Computed values

compound; system; theory; remark; minimum W-Mo distance [Å]; minimum W-W distance [Å]; Bader charge qB of the W impurity [e]; normal expansion relative to the clean grain boundary [Å]
W-decorated Σ13(510)/[001] STGB in bcc-Mo; substitutional at Mo site, 3.95 solute atoms/nm²; r²SCAN; the solute's site lies off the boundary plane; 2.65; 3.15; -0.12; 0.01